Computed values

surface reaction HN(CH3)2_ads → CH3NHCH2_ads + H_ads on single-crystal Ru(10-11)
functional: harmonic transition-state theory on optB88-vdW//rev-vdW-DF2
remark: the same calculation in rev-vdW-DF2 missed its lab check on barriers
log10 of the forward rate constant in s⁻¹ at 200 °C: 7.0
log10 of the forward rate constant in s⁻¹ at 300 °C: 8.0
log10 of the forward rate constant in s⁻¹ at 400 °C: 8.6
log₁₀(k_−1/s⁻¹), reverse step, per site with θ = 1 for each reacting adsorbate, T = 300 °C: 4.8
log10 of the reactive sticking probability at 300 °C: 0.0